DFT results

r2SCAN+rVV10 gives AgSb2Se4 (C2/m) (remark: metallic, and in good metals electrons carry most of the heat) a bulk over shear modulus of 2.72, a longitudinal sound speed of 3.28 km/s, a transverse sound speed of 1.63 km/s, a mean sound speed of 1.83 km/s, a Debye temperature of 184 K and a minimum lattice thermal conductivity of 0.42 W/(m K).
r2SCAN meta-GGA gives TiAu2Zn (Fm-3m) (remark: metallic, and in good metals electrons carry most of the heat) a bulk over shear modulus of 5.45, a longitudinal sound speed of 3.82 km/s, a transverse sound speed of 1.47 km/s, a mean sound speed of 1.66 km/s, a Debye temperature of 196 K and a minimum lattice thermal conductivity of 0.59 W/(m K).